First-principles data

SrPdTe (F4̄3m) by DFT-HSE06 → theoretical Eg^dir 0.956 eV
Ag2GeTe2Se (Cmc21), on the lattice of Ag2GeTe2S by GW (G0W0@r²SCAN) → theoretical Eg^dir 0.804 eV